DFT results

SrAg2Br4 (C2/m) by r2SCAN + SOC -> valence-band spin splitting 0.00 meV, valence-band spin-splitting coefficient α 0.00 eV Å, spin splitting of the conduction band 0.00 meV, CB spin-splitting coefficient α 0.00 eV Å
TlLa2NpO8 (P2/m) by r2SCAN + SOC -> valence-band spin splitting 0.00 meV, valence-band spin-splitting coefficient α 0.00 eV Å, spin splitting of the conduction band 0.00 meV, CB spin-splitting coefficient α 0.00 eV Å
In₄Se₃S (Pmn2₁) by r2SCAN + SOC -> valence-band spin splitting 2 meV, spin splitting of the conduction band 0.00 meV
LiTaFeGe (F4̄3m) by r2SCAN + SOC -> valence-band spin splitting 4 meV, valence-band spin-splitting coefficient α 0.14 eV Å, spin splitting of the conduction band 0.00 meV, CB spin-splitting coefficient α 0.14 eV Å
Li₈P₂Se (Immm) by r2SCAN + SOC -> valence-band spin splitting 0.00 meV, valence-band spin-splitting coefficient α 0.00 eV Å, spin splitting of the conduction band 0.00 meV, CB spin-splitting coefficient α 0.00 eV Å
SrPb₂Se₃ (Immm) by r2SCAN + SOC -> valence-band spin splitting 0.00 meV, valence-band spin-splitting coefficient α 0.00 eV Å, spin splitting of the conduction band 0.00 meV, CB spin-splitting coefficient α 0.00 eV Å
SrGe7N10 (Pc) by r2SCAN + SOC -> valence-band spin splitting 0.00 meV, spin splitting of the conduction band 0.00 meV
Na₃Sc₃TiS₈ (R3̄m) by r2SCAN + SOC -> valence-band spin splitting 0.00 meV, valence-band spin-splitting coefficient α 0.00 eV Å, spin splitting of the conduction band 0.00 meV, CB spin-splitting coefficient α 0.00 eV Å
C₃H₉Br₂N (P2₁/c) by r2SCAN + SOC -> valence-band spin splitting 0.00 meV, valence-band spin-splitting coefficient α 0.00 eV Å, spin splitting of the conduction band 0.00 meV, CB spin-splitting coefficient α 0.00 eV Å
SiI₂Br (C2/m) by r2SCAN + SOC -> valence-band spin splitting 0.00 meV, valence-band spin-splitting coefficient α 0.00 eV Å, spin splitting of the conduction band 0.00 meV, CB spin-splitting coefficient α 0.00 eV Å
LuTa₃O₉ (Pnma) by r2SCAN + SOC -> valence-band spin splitting 0.00 meV, valence-band spin-splitting coefficient α 0.00 eV Å, spin splitting of the conduction band 0.00 meV, CB spin-splitting coefficient α 0.00 eV Å
RbSb2S4 (P-1) by r2SCAN + SOC -> valence-band spin splitting 0.00 meV, valence-band spin-splitting coefficient α 0.00 eV Å, spin splitting of the conduction band 0.00 meV, CB spin-splitting coefficient α 0.00 eV Å
KNaNbOF5 (Pna21) by r2SCAN + SOC -> valence-band spin splitting 0.00 meV, spin splitting of the conduction band 2 meV
C₄H₁₂N₁₀O₈ (P1̄) by r2SCAN + SOC -> valence-band spin splitting 0.00 meV, valence-band spin-splitting coefficient α 0.00 eV Å, spin splitting of the conduction band 0.00 meV, CB spin-splitting coefficient α 0.00 eV Å
Na₂CdSi₂O₆ (Pmn2₁) by r2SCAN + SOC -> valence-band spin splitting 0.00 meV, spin splitting of the conduction band 0.00 meV
C24H26N2O14Zn2 (P-1) by r2SCAN + SOC -> valence-band spin splitting 0.00 meV, valence-band spin-splitting coefficient α 0.00 eV Å, spin splitting of the conduction band 0.00 meV, CB spin-splitting coefficient α 0.00 eV Å
vacancy-ordered double perovskite Cs₂SnI₆ by r2SCAN + SOC -> valence-band spin splitting 0.00 meV, valence-band spin-splitting coefficient α 0.00 eV Å, spin splitting of the conduction band 0.00 meV, CB spin-splitting coefficient α 0.00 eV Å
KAu₃Te₂ (P3̄m1) by r2SCAN + SOC -> valence-band spin splitting 0.00 meV, valence-band spin-splitting coefficient α 0.00 eV Å, spin splitting of the conduction band 0.00 meV, CB spin-splitting coefficient α 0.00 eV Å
Tl₂PdBrCl₃ (Amm2) by r2SCAN + SOC -> valence-band spin splitting 0.00 meV, spin splitting of the conduction band 0.00 meV
Na₃Mg₂F₇ (I4/mmm) by r2SCAN + SOC -> valence-band spin splitting 0.00 meV, valence-band spin-splitting coefficient α 0.00 eV Å, spin splitting of the conduction band 0.00 meV, CB spin-splitting coefficient α 0.00 eV Å
C₁₃H₁₀Cl₂N₂O (C2/c) by r2SCAN + SOC -> valence-band spin splitting 0.00 meV, valence-band spin-splitting coefficient α 0.00 eV Å, spin splitting of the conduction band 0.00 meV, CB spin-splitting coefficient α 0.00 eV Å
cubic K₂Zn₂(SO₄)₃ by r2SCAN + SOC -> valence-band spin splitting 4 meV, spin splitting of the conduction band 0.00 meV
Na3AlS3 (P21/c) by r2SCAN + SOC -> valence-band spin splitting 0.00 meV, valence-band spin-splitting coefficient α 0.00 eV Å, spin splitting of the conduction band 0.00 meV, CB spin-splitting coefficient α 0.00 eV Å
K₃InBr₄ (I4/mmm) by r2SCAN + SOC -> valence-band spin splitting 0.00 meV, valence-band spin-splitting coefficient α 0.00 eV Å, spin splitting of the conduction band 0.00 meV, CB spin-splitting coefficient α 0.00 eV Å